Relaxed structures from a DFT study of these cases:
- an O vacancy with added 2 H near the interface of HfO2/SiO2 on Si(001) (model 2)
- an O vacancy near the interface of HfO2/SiO2 on Si(001) (model 2)

They can include metastable forms and reference structures, such as a clean host or a free molecule. Learned potentials proposed many of the starting structures, and made any amorphous part.

A periodic cell (H6Hf33O129Si122, charge +2), relaxed in HSE06:
290
Lattice="10.8885 0 0 0 10.8885 0 -0.2638 -0.329 39.0348" pbc="T T T"
O 7.981 7.961 0.224
O 2.755 8.058 0.3
O 2.696 2.562 0.383
Si 7.379 1.614 0.647
Si 1.667 6.881 0.603
Si 9.041 9.16 0.556
Si 1.599 1.411 0.727
Si 8.993 3.422 0.73
Si 6.855 6.864 0.669
Si 3.867 9.177 0.738
Si 3.772 3.702 0.806
Si 10.795 8.01 1.736
Si 5.49 2.508 1.858
Si 8.045 5.223 1.906
Si 10.795 2.516 1.956
Si 2.694 10.716 2.035
Si 8.118 10.743 2.045
Si 2.638 5.299 2.074
Si 5.391 8.018 2.077
Si 9.483 6.62 3.192
Si 4.118 1.188 3.305
Si 1.228 3.924 3.339
Si 6.72 3.901 3.32
Si 1.242 9.323 3.253
Si 9.547 1.131 3.384
Si 4.048 6.614 3.398
Si 6.723 9.417 3.392
Si 8.126 2.536 4.649
Si 2.689 2.559 4.621
Si 2.628 7.994 4.649
Si 8.138 7.986 4.615
Si 5.39 5.235 4.719
Si 10.783 5.296 4.669
Si -0.018 10.66 4.717
Si 5.372 10.735 4.752
Si 1.357 1.174 6.004
Si 6.769 1.205 6.046
Si 9.456 3.907 6.028
Si 1.291 6.63 6.019
Si 6.776 6.627 6.003
Si 3.988 9.339 6.038
Si 9.474 9.32 6.04
Si 4.013 3.894 6.053
Si -0.028 2.535 7.345
Si 5.407 2.552 7.4
Si 2.652 5.276 7.383
Si 8.106 5.272 7.382
Si 5.381 7.966 7.358
Si 10.837 7.972 7.395
Si 2.669 10.712 7.401
Si 8.112 10.705 7.379
Si 4.05 1.176 8.733
Si 9.488 1.187 8.715
Si 1.309 3.898 8.73
Si 9.473 6.612 8.741
Si 1.305 9.341 8.747
Si 6.744 9.325 8.714
Si 6.762 3.925 8.761
Si 4.023 6.622 8.754
Si 2.699 2.549 10.068
Si 8.173 2.582 10.092
Si -0.067 5.244 10.085
Si 5.38 5.255 10.121
Si 2.669 7.996 10.122
Si 8.104 7.973 10.082
Si 5.399 10.686 10.066
Si 10.803 10.683 10.075
Si 1.294 1.181 11.349
Si 6.797 1.17 11.354
Si 1.27 6.604 11.434
Si 4.053 3.865 11.489
Si 9.511 3.933 11.531
Si 6.761 6.619 11.46
Si 9.459 9.307 11.462
Si 4.043 9.378 11.471
Si 2.604 10.754 12.737
Si 0.056 2.526 12.795
Si 5.5 2.461 12.777
Si 2.649 5.263 12.771
Si 10.785 7.922 12.835
Si 5.398 7.984 12.813
Si 8.134 10.771 12.762
Si 8.092 5.287 12.888
Si 9.577 1.161 14.122
Si 3.947 1.26 14.083
Si 4.031 6.599 14.111
Si 1.291 9.342 14.071
Si 6.901 9.286 14.091
Si 1.442 3.825 14.219
Si 6.758 3.851 14.219
Si 9.374 6.667 14.338
H 6.066 10.145 15.196
Si 5.002 4.893 15.347
Si 10.652 4.973 15.32
Si 2.75 8.082 15.367
Si 8.332 2.588 15.483
Si 3.416 3.134 15.464
Si 10.717 10.509 15.457
H 9.474 3.825 15.598
Si 8.366 8.417 15.714
Si 4.555 10.615 15.713
O 3.818 9.212 15.961
O 9.594 9.439 16.002
O 1.907 7.303 16.507
H 0.475 0.261 16.632
O 0.27 5.213 16.819
H 5.329 5.243 16.755
O 8.126 2.035 16.973
O 3.745 2.767 17.04
O 4.849 0.435 17.103
O 7.52 8.383 17.107
Si 1.084 6.395 17.569
Si 4.582 1.775 18.017
O -0.048 7.309 18.23
O 7.532 -0.125 18.393
Si 7.609 1.507 18.462
O 6.082 2.123 18.538
O 2.123 5.614 18.516
Si 7.528 9.145 18.575
O 3.797 7.498 19.003
O 3.565 1.601 19.261
O 8.858 8.659 19.34
O 6.231 8.604 19.392
O 4.078 10.044 19.362
O 8.629 2.045 19.566
Si 10.274 7.905 19.633
Si 3.041 6.233 19.702
Si 4.658 8.608 19.819
O 4.191 5.262 20.229
Si 3.569 0.361 20.29
O 0.524 8.785 20.276
O 10.42 3.849 20.555
O 9.867 6.618 20.582
O 6.776 5.804 20.816
O 2.153 -0.086 20.95
Si 9.623 2.451 20.852
O 1.969 6.588 20.879
O 10.693 1.199 21.033
Si 5.383 5.163 21.328
O 4.17 8.423 21.357
O 4.537 0.663 21.517
O 5.484 3.606 21.697
Hf 1.897 8.523 21.744
O 6.939 10.45 21.7
Hf 8.229 6.686 21.807
Hf 0.226 5.254 21.868
Si 0.966 0.57 21.959
O 8.716 2.504 22.189
O 9.067 8.635 22.214
Si 5.669 0.199 22.529
O 6.795 7.97 22.677
Si 7.683 9.366 22.667
O 0.623 10.029 22.693
O 5.045 5.825 22.811
O 9.231 5.441 22.887
O 1.65 1.576 22.966
O -0.002 3.666 23.027
O 0.542 7.381 22.974
O 1.995 5.052 23.128
O 6.081 1.477 23.439
O 2.903 8.195 23.512
Hf 5.406 3.477 23.641
Hf 4.906 7.734 23.689
O 5.383 9.974 23.693
Hf 9.125 3.354 23.956
O 8.15 10.097 24.027
Hf 1.609 3.213 24.142
Hf 10.332 8.894 24.075
O 3.659 2.808 24.32
O 7.193 3.996 24.268
Hf 1.932 6.589 24.488
O 8.917 7.749 24.993
Hf 6.706 0.392 25.234
O -0.129 2.437 25.225
O 3.789 6.576 25.203
O 8.27 1.873 25.277
O 0.616 5.233 25.338
O 6.127 7.516 25.324
O 0.066 10.267 25.443
O 0.624 7.837 25.61
O 5.202 4.375 25.854
O 9.073 4.494 25.917
O 5.813 1.976 26.065
Hf 9.949 6.352 26.135
O 2.046 3.376 26.153
Hf 9.811 0.849 26.308
Hf 3.91 2.738 26.433
Hf 7.156 3.61 26.4
Hf 7.471 8.557 26.501
O 5.727 10.051 26.46
O 8.225 10.477 26.52
Hf 5.142 6.28 26.792
Hf 0.222 3.719 27.046
O 3.094 8.777 27.245
Hf 1.204 9.44 27.206
O 3.34 0.968 27.266
O 6.821 5.228 27.543
O 8.944 7.545 27.501
O 9.73 2.339 27.698
O 0.06 0.073 27.899
O 10.695 5.553 27.862
O 6.232 7.764 27.872
Hf 4.49 10.103 28.152
O 7.202 2.782 28.291
O 3.875 3.482 28.337
O 3.807 6.182 28.277
O 1.115 2.72 28.538
O 0.73 8.003 28.485
O 6.46 10.098 29.09
Hf 2.889 1.874 29.187
O 2.303 10.036 29.2
Hf 9.909 7.109 29.321
Hf 2.705 7.704 29.295
O 4.604 0.82 29.436
Hf 10.502 1.382 29.468
Hf 7.16 4.475 29.533
O 8.606 0.756 29.65
Hf 6.598 1.258 29.584
O 4.441 8.604 29.668
O 8.87 5.422 29.76
Hf 6.384 8.112 29.919
Hf 4.123 4.766 30.035
O 5.927 6.011 30.006
O 8.526 8.407 30.098
O 5.65 3.181 30.276
O 1.494 1.243 30.502
O 2.712 6.034 30.55
O 2.895 3.257 30.823
O 10.491 10.481 30.814
O -0.175 6.421 31.022
O 10.488 2.839 31.052
O 1.793 8.219 31.104
Hf 1.619 10.189 31.206
Hf 8.514 10.306 31.262
O 7.842 3.789 31.374
O 7.007 1.094 31.519
Hf 9.689 4.701 31.591
O 6.766 9.185 31.697
Hf 1.375 2.717 32.035
O 3.361 10.383 32.085
O 4.943 4.736 32.153
Hf 6.137 2.858 32.33
Hf 1.542 6.519 32.275
O 0.794 4.571 32.501
O 5.377 7.415 32.623
O 1.127 0.744 32.927
O 4.685 1.606 32.895
Si 6.173 8.733 33.15
Si 4.738 6.001 33.178
O 8.857 10.327 33.234
Si 4.184 0.138 33.301
O 9.009 5.352 33.31
O 3.175 6.234 33.383
O 0.574 7.586 33.623
O 5.295 9.934 33.771
O 6.569 3.317 34.192
O 7.391 8.43 34.181
Si 1.67 0.922 34.441
O 1.588 2.614 34.407
O 5.606 5.754 34.508
O 3.154 0.349 34.579
Si 8.548 9.523 34.601
Si 9.243 5.134 34.877
O 10.193 3.807 35.047
Si 0.027 7.633 35.119
Si 6.402 4.535 35.209
O 9.903 8.892 35.245
O 0.752 0.394 35.65
Si 0.806 3.559 35.551
O 10.032 6.352 35.554
O 7.876 4.969 35.711
O 1.64 4.892 35.789
O 7.912 10.395 35.835
O 1.322 7.537 36.137
O 5.494 4.248 36.517
Si 1.934 6.165 36.755
O 0.746 2.654 36.892
Si 0.245 1.118 37.01
O 3.55 6.178 36.962
O 9.537 1.069 37.144
Si 8.361 -0.034 37.304
Si 4.696 5.183 37.548
O 7.135 0.656 38.144
O 1.165 5.876 38.177
O 8.996 9.63 38.19
O 0.88 0.443 38.333
H 9.106 3.488 38.385
O 5.769 6.057 38.394
O 3.968 4.12 38.504
H 4.228 9.437 38.563

A periodic cell (H6Hf33O129Si122), relaxed in HSE06:
290
Lattice="10.8885 0 0 0 10.8885 0 -0.2638 -0.329 39.0348" pbc="T T T"
O 7.955 7.968 0.209
O 2.732 8.061 0.283
O 2.67 2.565 0.371
Si 1.645 6.886 0.614
Si 9.019 9.162 0.566
Si 1.579 1.414 0.74
Si 7.356 1.617 0.656
Si 8.969 3.424 0.742
Si 6.838 6.869 0.682
Si 3.841 9.178 0.75
Si 3.749 3.702 0.809
Si 10.77 8.012 1.746
Si 5.464 2.51 1.862
Si 8.023 5.227 1.917
Si 10.772 2.516 1.965
Si 2.669 10.716 2.045
Si 8.091 10.743 2.049
Si 2.616 5.3 2.075
Si 5.366 8.019 2.084
Si 9.46 6.624 3.204
Si 4.092 1.191 3.314
Si 1.206 3.927 3.345
Si 6.692 3.904 3.326
Si 1.215 9.326 3.264
Si 9.519 1.13 3.39
Si 4.022 6.615 3.405
Si 6.696 9.419 3.402
Si 2.662 2.56 4.631
Si 8.111 7.987 4.627
Si 8.095 2.535 4.655
Si 5.362 5.235 4.728
Si 10.759 5.298 4.677
Si 2.6 7.994 4.656
Si 10.84 10.66 4.728
Si 5.345 10.739 4.761
Si 1.326 1.176 6.013
Si 9.426 3.908 6.028
Si 1.264 6.633 6.03
Si 6.746 6.627 6.013
Si 3.957 9.344 6.043
Si 6.739 1.207 6.059
Si 3.985 3.895 6.065
Si 9.444 9.322 6.053
Si 10.826 2.538 7.348
Si 5.374 2.552 7.416
Si 2.623 5.277 7.393
Si 8.076 5.264 7.387
Si 5.351 7.973 7.361
Si 10.808 7.974 7.409
Si 2.633 10.709 7.411
Si 8.082 10.707 7.394
Si 4.011 1.171 8.744
Si 9.459 1.193 8.726
Si 1.271 3.9 8.734
Si 9.439 6.607 8.742
Si 6.709 9.327 8.726
Si 6.734 3.922 8.775
Si 3.995 6.631 8.757
Si 1.268 9.347 8.769
Si 2.649 2.544 10.071
Si 8.14 2.574 10.112
Si 10.785 5.244 10.092
Si 5.356 5.272 10.119
Si 2.642 7.999 10.132
Si 8.071 7.961 10.082
Si 5.362 10.689 10.082
Si 10.758 10.688 10.098
Si 1.249 1.187 11.378
Si 6.767 1.158 11.378
Si 1.234 6.609 11.435
Si 4.018 3.875 11.454
Si 9.477 3.936 11.546
Si 6.733 6.622 11.478
Si 9.392 9.314 11.467
Si 4.02 9.366 11.492
Si 5.452 2.496 12.746
Si 2.591 10.77 12.748
Si 0.008 2.535 12.831
Si 2.615 5.251 12.75
Si 10.745 7.945 12.82
Si 5.423 8.013 12.841
Si 8.036 10.699 12.807
Si 8.073 5.299 12.907
Si 3.989 1.228 14.077
Si 9.472 1.165 14.094
Si 4.005 6.603 14.051
Si 1.254 9.355 14.063
Si 6.749 3.841 14.211
Si 1.402 3.864 14.226
Si 9.364 6.703 14.328
Si 6.645 9.449 14.3
H 6.718 1.101 15.321
Si 4.961 4.885 15.287
Si 10.555 4.944 15.343
Si 2.77 8.114 15.32
Si 7.821 2.105 15.44
Si 3.41 3.094 15.404
Si 10.643 10.53 15.411
Si 4.84 10.482 15.541
H 9.51 3.906 15.569
Si 8.279 8.454 15.671
O 3.824 9.235 15.883
O 9.524 9.465 15.985
O 2.008 7.329 16.527
H 0.407 0.278 16.587
H 5.263 5.248 16.7
O 0.277 5.272 16.814
O 4.966 0.314 17.012
O 8.224 2.068 17.04
O 3.805 2.679 16.969
O 7.57 8.315 17.16
Si 1.13 6.42 17.515
Si 4.638 1.642 17.889
O 0.042 7.382 18.215
Si 7.645 1.478 18.443
O 7.612 10.722 18.437
O 6.095 2.028 18.527
O 2.118 5.615 18.522
Si 7.578 9.111 18.581
O 3.891 7.419 19.051
O 3.6 1.494 19.152
O 8.875 8.598 19.421
O 4.098 9.947 19.399
O 6.303 8.58 19.464
O 8.618 2.008 19.62
Si 10.338 7.911 19.606
Si 3.057 6.184 19.694
Si 4.732 8.543 19.853
Si 3.62 0.33 20.241
O 4.159 5.17 20.261
O 0.549 8.798 20.317
O 10.452 3.797 20.594
O 9.956 6.604 20.555
Si 9.64 2.393 20.847
O 6.763 5.813 20.769
O 2.004 6.58 20.891
O 2.216 -0.102 20.971
O 10.729 1.154 21.028
Si 5.404 5.12 21.29
O 4.24 8.358 21.406
O 4.589 0.67 21.471
O 5.57 3.572 21.679
Hf 8.252 6.719 21.685
Hf 1.95 8.513 21.722
Hf 0.235 5.25 21.83
O 6.991 10.481 21.76
Si 1.013 0.552 21.95
O 8.779 2.438 22.225
O 9.093 8.659 22.27
Si 5.677 0.215 22.53
O 6.812 7.953 22.637
Si 7.681 9.353 22.706
O 0.682 10.023 22.717
O 9.188 5.459 22.794
O 5.074 5.753 22.806
O 1.655 1.594 22.956
O 0.572 7.366 22.98
O -0.008 3.739 23.091
O 2.028 5.037 23.133
O 6.046 1.487 23.478
O 2.918 8.188 23.519
Hf 5.406 3.547 23.617
Hf 4.919 7.729 23.632
O 5.358 9.967 23.669
Hf 9.119 3.342 23.948
Hf 10.384 8.862 24.048
Hf 1.615 3.21 24.14
O 8.065 10.018 24.129
O 3.682 2.837 24.328
O 7.196 3.99 24.286
Hf 1.962 6.571 24.476
O 8.962 7.722 24.987
Hf 6.681 0.406 25.248
O -0.131 2.425 25.225
O 3.819 6.564 25.188
O 8.267 1.87 25.286
O 6.145 7.524 25.287
O 0.657 5.234 25.373
O 0.054 10.252 25.445
O 0.661 7.834 25.617
O 5.221 4.387 25.87
O 9.095 4.497 25.923
Hf 9.981 6.35 26.141
O 5.827 1.974 26.154
O 2.044 3.342 26.158
Hf 9.808 0.843 26.308
Hf 3.927 2.761 26.428
Hf 7.17 3.613 26.408
Hf 7.52 8.57 26.427
O 5.709 10.052 26.453
O 8.213 10.502 26.567
Hf 5.173 6.308 26.77
Hf 0.225 3.714 27.04
O 3.097 8.807 27.237
Hf 1.2 9.432 27.181
O 3.348 0.991 27.278
O 6.841 5.24 27.544
O 8.978 7.571 27.486
O 9.74 2.332 27.7
O 6.294 7.783 27.833
O 0.075 0.071 27.899
O 10.698 5.546 27.88
Hf 4.491 10.14 28.142
O 7.24 2.808 28.314
O 3.875 3.517 28.334
O 3.835 6.219 28.266
O 1.116 2.734 28.549
O 0.749 8.004 28.483
O 6.466 10.134 29.083
Hf 2.903 1.909 29.188
O 2.32 10.036 29.215
Hf 9.926 7.121 29.309
Hf 2.724 7.734 29.289
O 4.612 0.85 29.445
Hf 10.519 1.386 29.465
Hf 7.169 4.501 29.532
Hf 6.61 1.281 29.584
O 4.469 8.624 29.642
O 8.619 0.774 29.667
O 8.873 5.449 29.771
Hf 6.418 8.146 29.866
Hf 4.137 4.801 30.023
O 5.939 6.046 29.998
O 8.554 8.436 30.083
O 5.654 3.212 30.271
O 1.515 1.258 30.504
O 2.722 6.058 30.54
O 2.902 3.29 30.822
O 10.507 10.493 30.821
O -0.162 6.434 31.018
O 10.5 2.847 31.055
O 1.81 8.234 31.11
Hf 1.637 10.203 31.206
Hf 8.527 10.319 31.265
O 7.851 3.8 31.373
O 7.003 1.112 31.522
Hf 9.7 4.713 31.589
O 6.784 9.18 31.682
Hf 1.388 2.733 32.036
O 4.958 4.767 32.147
O 3.379 10.391 32.088
Hf 6.139 2.884 32.324
Hf 1.549 6.533 32.272
O 0.8 4.585 32.497
O 5.351 7.45 32.65
O 1.146 0.759 32.928
O 4.672 1.641 32.879
Si 6.181 8.755 33.14
Si 4.74 6.021 33.185
O 8.857 10.345 33.237
Si 4.197 0.166 33.295
O 9.01 5.365 33.302
O 3.173 6.229 33.385
O 0.577 7.594 33.62
O 5.33 9.982 33.754
O 6.562 3.33 34.189
O 7.398 8.441 34.17
Si 1.683 0.939 34.445
O 1.593 2.631 34.405
O 5.613 5.767 34.508
O 3.171 0.371 34.577
Si 8.548 9.537 34.606
Si 9.242 5.143 34.871
O 10.193 3.817 35.031
Si 0.03 7.642 35.118
Si 6.397 4.544 35.215
O 9.909 8.905 35.235
O 10.025 6.365 35.544
O 0.768 0.404 35.649
Si 0.802 3.57 35.553
O 7.876 4.973 35.703
O 1.629 4.906 35.788
O 7.904 10.395 35.838
O 1.322 7.543 36.132
O 5.484 4.255 36.514
Si 1.927 6.171 36.77
O 0.735 2.66 36.884
Si 0.241 1.12 37.014
O 3.544 6.177 36.958
O 9.532 1.064 37.116
Si 8.352 -0.031 37.314
Si 4.684 5.18 37.561
O 7.128 0.67 38.137
O 1.145 5.883 38.176
O 8.985 9.632 38.19
O 0.869 0.447 38.333
H 9.076 3.479 38.391
O 5.758 6.051 38.397
O 3.944 4.108 38.489
H 4.202 9.438 38.572

A periodic cell (H6Hf33O129Si122, charge +1, net moment 1 μB), relaxed in HSE06:
290
Lattice="10.8885 0 0 0 10.8885 0 -0.2638 -0.329 39.0348" pbc="T T T"
O 8.012 7.939 0.203
O 2.788 8.034 0.284
O 2.732 2.539 0.363
Si 9.071 9.139 0.546
Si 7.407 1.595 0.65
Si 1.696 6.863 0.604
Si 1.633 1.393 0.72
Si 9.026 3.399 0.727
Si 6.886 6.843 0.657
Si 3.9 9.152 0.733
Si 3.801 3.683 0.801
Si 10.826 7.993 1.733
Si 5.521 2.492 1.854
Si 8.078 5.203 1.896
Si 10.831 2.495 1.95
Si 2.729 10.694 2.025
Si 8.154 10.721 2.036
Si 2.67 5.277 2.069
Si 5.427 7.994 2.069
Si 9.52 6.597 3.185
Si 1.281 9.301 3.249
Si 4.156 1.163 3.299
Si 1.267 3.9 3.334
Si 6.759 3.88 3.315
Si 9.587 1.105 3.376
Si 4.087 6.588 3.391
Si 6.765 9.389 3.381
Si 2.729 2.535 4.616
Si 8.167 2.512 4.642
Si 2.67 7.969 4.642
Si 8.179 7.961 4.61
Si 5.431 5.212 4.715
Si 10.824 5.273 4.661
Si 0.023 10.637 4.713
Si 5.42 10.708 4.739
Si 1.401 1.15 5.999
Si 6.817 1.172 6.037
Si 4.058 3.867 6.048
Si 9.501 3.881 6.019
Si 1.335 6.603 6.011
Si 6.819 6.602 5.998
Si 4.041 9.312 6.025
Si 9.518 9.293 6.034
Si 0.018 2.512 7.341
Si 5.452 2.516 7.387
Si 2.698 5.25 7.378
Si 8.152 5.244 7.372
Si -0.003 7.947 7.387
Si 5.428 7.94 7.356
Si 2.726 10.686 7.384
Si 8.164 10.679 7.38
Si 4.098 1.145 8.73
Si 9.549 1.156 8.718
Si 1.358 3.871 8.728
Si 6.813 3.883 8.739
Si 9.52 6.585 8.73
Si 1.371 9.313 8.725
Si 6.793 9.3 8.712
Si 4.072 6.591 8.751
Si 2.747 2.518 10.068
Si 8.219 2.55 10.083
Si -0.018 5.221 10.077
Si 5.431 5.204 10.095
Si 8.159 7.947 10.074
Si 2.721 7.976 10.115
Si 0.006 10.658 10.062
Si 5.445 10.658 10.069
Si 1.374 1.145 11.379
Si 6.848 1.142 11.354
Si 1.317 6.586 11.424
Si 6.802 6.572 11.419
Si 9.542 9.291 11.425
Si 4.107 3.826 11.484
Si 9.563 3.902 11.518
Si 4.09 9.348 11.48
Si 2.698 5.239 12.746
Si 8.201 10.714 12.718
Si 5.529 2.408 12.791
Si 0.103 2.497 12.796
Si -0.051 7.909 12.829
Si 5.47 7.94 12.773
Si 2.706 10.751 12.797
Si 8.142 5.264 12.857
Si 6.91 9.292 14.008
Si 9.602 1.13 14.103
Si 4.077 6.58 14.076
Si 1.344 9.328 14.076
Si 4.113 1.157 14.208
Si 1.499 3.806 14.204
Si 6.802 3.833 14.181
Si 9.387 6.666 14.315
Si 5.048 4.87 15.312
Si 10.682 4.96 15.292
Si 2.819 8.07 15.356
Si 10.731 10.478 15.445
Si 8.344 2.559 15.462
Si 3.463 3.11 15.477
H 9.516 3.785 15.584
Si 8.328 8.437 15.657
O 3.914 9.118 15.976
O 9.579 9.43 15.978
Si 4.689 10.55 15.953
H 6.125 10.324 16.198
O 1.937 7.284 16.479
H 0.471 0.221 16.634
H 5.401 5.246 16.707
O 0.278 5.216 16.806
O 8.081 2.029 16.962
O 3.66 2.945 17.123
O 7.539 8.339 17.093
O 4.142 0.467 17.241
Si 1.088 6.41 17.531
Si 4.364 1.827 18.066
O -0.042 7.332 18.203
O 7.509 -0.155 18.387
Si 7.515 1.479 18.418
O 5.954 2.002 18.435
O 2.106 5.664 18.535
Si 7.508 9.113 18.539
O 3.701 7.638 19.078
O 8.824 8.634 19.346
O 3.484 1.744 19.432
O 6.215 8.58 19.384
O 4.183 10.159 19.54
O 8.497 2.047 19.566
Si 10.26 7.911 19.596
Si 3.004 6.308 19.712
Si 4.67 8.666 19.891
O 4.18 5.353 20.216
O 0.487 8.802 20.273
Si 3.537 0.458 20.393
O 10.34 3.841 20.548
O 9.863 6.629 20.565
Si 9.529 2.443 20.823
O 6.758 5.842 20.809
O 1.935 6.615 20.909
O 2.105 -0.08 20.967
O 10.615 1.197 21.007
Si 5.364 5.201 21.306
O 4.212 8.417 21.437
O 4.418 0.758 21.688
O 5.458 3.64 21.665
Hf 1.844 8.554 21.742
O 6.858 10.498 21.726
Hf 0.174 5.256 21.831
Hf 8.211 6.738 21.775
Si 0.894 0.589 21.939
O 8.666 2.503 22.192
O 9.025 8.686 22.205
Si 5.618 0.259 22.592
O 6.765 8.005 22.676
Si 7.635 9.409 22.666
O 0.558 10.056 22.691
O 5.028 5.823 22.816
O 1.576 1.607 22.938
O 9.185 5.473 22.856
O -0.052 3.698 23.03
O 0.495 7.415 22.977
O 1.954 5.065 23.117
O 6.064 1.532 23.493
O 2.854 8.229 23.519
Hf 5.359 3.553 23.614
Hf 4.861 7.765 23.658
O 5.364 10.02 23.752
Hf 9.078 3.366 23.944
O 8.123 10.126 24.03
Hf 1.569 3.231 24.125
Hf 10.285 8.918 24.065
O 3.632 2.827 24.304
O 7.152 4.014 24.269
Hf 1.891 6.607 24.47
O 8.879 7.761 24.99
O -0.166 2.451 25.214
O 3.751 6.585 25.18
Hf 6.676 0.413 25.257
O 8.236 1.895 25.292
O 0.588 5.248 25.338
O 6.086 7.535 25.312
O 0.041 10.283 25.436
O 0.588 7.853 25.613
O 5.166 4.383 25.838
O 9.041 4.509 25.914
O 5.789 1.969 26.148
O 2.011 3.378 26.139
Hf 9.917 6.366 26.128
Hf 9.786 0.863 26.302
Hf 3.879 2.744 26.414
Hf 7.121 3.618 26.396
Hf 7.438 8.567 26.489
O 5.706 10.053 26.478
O 8.204 10.486 26.523
Hf 5.108 6.296 26.767
Hf 0.195 3.733 27.035
O 3.07 8.788 27.239
Hf 1.178 9.447 27.183
O 3.298 0.976 27.257
O 6.776 5.235 27.536
O 8.915 7.554 27.497
O 9.717 2.346 27.694
O 0.047 0.083 27.89
O 10.669 5.567 27.856
O 6.209 7.767 27.864
Hf 4.466 10.116 28.154
O 7.215 2.806 28.299
O 3.849 3.494 28.319
O 3.782 6.196 28.263
O 1.092 2.742 28.536
O 0.71 8.02 28.479
O 6.439 10.108 29.093
Hf 2.867 1.887 29.17
O 2.294 10.047 29.2
Hf 9.893 7.121 29.31
Hf 2.684 7.717 29.283
O 4.59 0.843 29.419
Hf 10.488 1.391 29.458
Hf 7.143 4.493 29.526
O 8.593 0.76 29.637
Hf 6.587 1.274 29.568
O 4.422 8.611 29.662
O 8.852 5.438 29.756
Hf 6.366 8.124 29.907
Hf 4.105 4.777 30.016
O 5.903 6.026 30.002
O 8.512 8.419 30.09
O 5.634 3.195 30.261
O 1.48 1.253 30.493
O 2.697 6.045 30.537
O 2.881 3.269 30.812
O 10.479 10.489 30.805
O 10.472 2.844 31.049
O -0.186 6.428 31.011
O 1.777 8.229 31.098
Hf 1.608 10.198 31.197
Hf 8.5 10.313 31.25
O 7.826 3.803 31.367
O 6.993 1.106 31.503
Hf 9.677 4.709 31.581
O 6.755 9.191 31.69
Hf 1.364 2.725 32.026
O 4.93 4.742 32.143
O 3.355 10.386 32.074
Hf 6.122 2.869 32.316
Hf 1.532 6.524 32.264
O 0.784 4.578 32.489
O 5.367 7.422 32.62
O 1.122 0.749 32.916
O 4.674 1.613 32.881
Si 6.167 8.738 33.144
Si 4.73 6.006 33.17
O 8.85 10.328 33.223
Si 4.178 0.143 33.289
O 9.008 5.357 33.304
O 3.167 6.24 33.371
O 0.572 7.584 33.62
O 5.291 9.943 33.763
O 6.567 3.32 34.174
O 7.387 8.434 34.173
Si 1.667 0.927 34.43
O 1.584 2.619 34.393
O 5.604 5.755 34.494
O 3.151 0.355 34.567
Si 8.548 9.525 34.594
Si 9.243 5.135 34.872
O 10.193 3.809 35.04
Si 0.03 7.63 35.118
Si 6.399 4.535 35.196
O 9.905 8.891 35.231
Si 0.806 3.56 35.546
O 0.754 0.394 35.638
O 10.029 6.353 35.551
O 7.872 4.968 35.697
O 1.642 4.893 35.779
O 7.919 10.394 35.829
O 1.327 7.53 36.131
O 5.492 4.239 36.499
Si 1.944 6.159 36.755
O 0.752 2.651 36.881
O 3.561 6.168 36.949
Si 0.257 1.111 37.008
O 9.55 1.057 37.138
Si 8.376 -0.049 37.304
Si 4.708 5.175 37.544
O 7.152 0.639 38.141
O 1.179 5.865 38.172
O 9.018 9.609 38.172
O 0.905 0.434 38.319
H 9.135 3.46 38.379
O 5.794 6.044 38.377
O 3.984 4.109 38.495
H 4.261 9.407 38.554
